Computed values

PBEsol predicts that HfZrSiGeO$_{8}$ (space group #119) has a single-crystal elastic constant C44 of 93.32 GPa, a highest Γ-point phonon frequency of the simulation cell of 962.0 cm⁻¹, a mixing energy relative to HfZrGe$_{2}$O$_{8}$ and HfZrSi$_{2}$O$_{8}$ in the I$\bar{4}$m2 structure of 6.036 meV per atom, a Poisson's ratio (Voigt–Reuss–Hill average) of 0.308, a longitudinal sound velocity v$_{l}$ (polycrystalline) of 7.474 km/s and a shear sound speed (polycrystalline) of 3.933 km/s.